When KFe5Ti5F36 [P2/m, monoclinic] is calculated with r2SCAN+U, the density is 2.88 g/cm³ and the energy above competing phases is 24 meV/atom.